{"formula": "BaPdPt2", "sg": "No. 166", "xc": "DFT-r2SCAN", "σ_abs/V for a small spherical nanoparticle in water at λ = 400–700 nm [μm²/μm³]": 16, "σ_abs/V for a small spherical nanoparticle in water at λ = 700–1350 nm [μm²/μm³]": 5.1}
{"formula": "TiSb2", "sg": "No. 12", "xc": "DFT-r2SCAN", "σ_abs/V for a small spherical nanoparticle in water at λ = 400–700 nm [μm²/μm³]": 9.7, "σ_abs/V for a small spherical nanoparticle in water at λ = 700–1350 nm [μm²/μm³]": 5.0}
{"formula": "Zr3PtC", "sg": "No. 74", "xc": "DFT-r2SCAN", "σ_abs/V for a small spherical nanoparticle in water at λ = 400–700 nm [μm²/μm³]": 15, "σ_abs/V for a small spherical nanoparticle in water at λ = 700–1350 nm [μm²/μm³]": 5.0}
{"formula": "HfCuGa2", "sg": "No. 63", "xc": "DFT-r2SCAN", "σ_abs/V for a small spherical nanoparticle in water at λ = 400–700 nm [μm²/μm³]": 11, "σ_abs/V for a small spherical nanoparticle in water at λ = 700–1350 nm [μm²/μm³]": 5.4}